PBEsol+DMFT run on ReRuIr4 (P2/m) finished: largest lasting moment of a d shell in the paramagnet = 0.070 μB, largest instantaneous moment of a d shell = 1.550 μB, mass enhancement of the quasiparticles = 1.031